Q: What does RPBE//rev-vdW-DF2 give for CH₃CHOH on Ru(0001) with 1.3 cod nm⁻² preadsorbed (1.59 nm² cell, cod: 1,5-cyclooctadiene) (remark: the same calculation in rev-vdW-DF2 missed its lab check on clean surfaces; the clean surface's cell may differ in width)?
A: The change in adsorption energy from the clean surface (positive if weaker) is 0.25 eV.

Task: estimate the r²SCAN+rVV10//rev-vdW-DF2 result for N₂ adsorbed on the Mo(110) surface with 2.3 preadsorbed EtCp ligands per nm² (supercell area of 1.75 nm²) (remark: the same calculation in rev-vdW-DF2 missed its lab check on clean surfaces; the clean surface's cell may differ in width).
Answer: change in adsorption energy from the clean surface (positive if weaker) 0.21 eV